{"formula": "Si(100)-(2×1), with one H on each dimer atom", "case": "reaction Si-H* + Hf(NEt2)4 → Si-Hf(NEt2)3* + HNEt2 (ligand exchange on a hydrogen-ended surface), 1.18 nm² cell", "xc": "ωB97M-V//r2SCAN+rVV10", "remark": "not checked against measurements", "adsorption energy before reaction (negative if bound) [eV]": -1.10, "reaction energy (from the separated reactants to the separated products) [eV]": -0.27, "reaction energy (from the separated reactants to the separated products, at the best site found) [eV]": -0.42, "reaction energy (from the separated reactants to the adsorbed products, before desorption) [eV]": -0.68, "desorption energy of the gaseous product [eV]": 0.41}